Computed values

Crystal; Symmetry; Functional; Remark; Result
C6H4N2O2S; P21/c; r²SCAN+rVV10 shifted to the HSE06 gap; -; "n∞ 1.87; ε_inf 3.50; n(589 nm) 1.96; long-wavelength Δn 0.618; 589 nm birefringence 0.764; Abbe number Vd 12"
BaGeTeO6; P312; HSE; -; computed VBM–CBM gap 5.03 eV
α-BiBr; -; r²SCAN+rVV10; -; K0 19 GPa
Mo1 Nb1 O6 Sn1; P4_2nm, tetragonal; r²SCAN+U; -; effective mass of electrons 2.40 m_0
S4 Si1 Yb2; P2_1/m, monoclinic; HSE; -; "computed lowest direct bandgap 2.02 eV; computed energy gap including spin-orbit interaction 1.41 eV; computed lowest direct bandgap including spin-orbit interaction 1.42 eV"
Al5 La1 Pd3; Cmcm, orthorhombic; r²SCAN; -; "mean atoms-in-molecules (AIM) basin volume for La 24.1 Å^3; mean atoms-in-molecules (AIM) basin volume for Pd 31.4 Å^3; mean atoms-in-molecules (AIM) basin volume for Al 9.6 Å^3"
Ca1 Fe3 N3; P2_1/m, monoclinic; r²SCAN; -; "band gap pressure coefficient -7.6 meV/GPa; computed derivative of the band gap with respect to ln V 0.77 eV; computed volume deformation potential of the minimum direct band gap 0.64 eV; log-log slope of magnetic moment versus volume 0.56; bulk modulus B 101 GPa"
Au3 Cr2 Pd4; C2/m, monoclinic; r²SCAN; -; electronic DOS at the Fermi energy 0.53 per eV per atom
CsK3Cd2Sn2; Pm; r²SCAN; -; "n(Sn 5s) per atom summed over filled states 1.7; centroid of the occupied Sn 5s PDOS (E_VBM = 0) -6.31 eV; n(Sn 5p) per atom summed over filled states 3.9; centroid of the occupied Sn 5p PDOS (E_VBM = 0) -1.02 eV"
Cs1 Se1 Te1 Y1; R3m, rhombohedral; r²SCAN+rVV10; -; energy spacing of the two uppermost valence bands 0.00 eV
Au3 Ir1 Sn4 Sr2; P-4m2, tetragonal; r²SCAN; -; "n(Ir 5d) per atom summed over filled states 8.4; EF-referenced center of mass of the occupied Ir 5d partial DOS -2.24 eV; n(Au 5d) per atom summed over filled states 9.7; EF-referenced center of mass of the occupied Au 5d partial DOS -5.20 eV; n(Sn 5s) per atom summed over filled states 1.6; EF-referenced center of mass of the occupied Sn 5s partial DOS -7.65 eV"
Ti3Mn2Ag; P4/mmm; r²SCAN; -; mean interband ε″ (800–2500 nm) 36
Pd2 S4 Sr1; P2_1/m, monoclinic; r²SCAN; -; "mean atoms-in-molecules (AIM) basin volume for Sr 19.5 Å^3; mean atoms-in-molecules (AIM) basin volume for Pd 18.9 Å^3; mean atoms-in-molecules (AIM) basin volume for S 22.9 Å^3"
Eu2 H6 Os1; Fm-3m, cubic; HSE; -; computed VBM–CBM gap 2.06 eV
Al10 Ir2 Sr1; Cmcm, orthorhombic; r²SCAN; metallic, and in good metals electrons carry most of the heat; "bulk-to-shear modulus ratio 1.43; longitudinal wave velocity 6.34 km s⁻¹; transverse sound velocity 3.82 km s⁻¹; mean acoustic wave velocity 4.22 km s⁻¹; θ_Debye 493 K; κph,min 1.2 W/m-K"
B2 Ni1 O6 Tl1; R-3, rhombohedral; r²SCAN+U; -; average spin moment per Ni atom including induced moments 1 μB